P1 Sb1 Sn1 Sr2 (space group No. 11); r²SCAN; average P-site bond length (6 nearest neighbors): 2.961 Å
In6 P1 Sb1 Te4 (space group No. 12); GGA-PBEsol; average P-site bond length (6 nearest neighbors): 2.784 Å
O4 P1 Sc1 (space group No. 14); r²SCAN; average P-site bond length (6 nearest neighbors): 1.736 Å